N dangling bond backed by two Si and one Ga, with the N replaced by S, near the Si3N4/polar GaN interfaces, GaN(0001)/a-Si3N4, Ga face, interface 1, distance 1.4 Å into a-Si3N4
functional: HSE06
remark: one site in one model; shallow levels aren't counted
stable charge state q for E_F anywhere in the GaN band gap: 0.00 e

Ga_Al substitutional defect near the Al2O3/GaN(0001) interface, a-Al2O3/GaN(000-1) N-face, interface 2, 4.9 Å into the a-Al2O3, site bonded to 5 O
functional: TASK
remark: one site in one model; shallow levels aren't counted
stable charge state q for E_F anywhere in the GaN band gap: 0.00 e

Mg on Ga's site with added H near the interface of pseudomorphic Al0.25Ga0.75N on GaN(0001), at a depth of 3.7 Å in GaN, measured from interface 1 between its Ga face (0001) and Al0.25Ga0.75N
functional: HSE06
remark: one site in one model; shallow levels aren't counted
stable charge state q for E_F anywhere in the GaN band gap: 0.00 e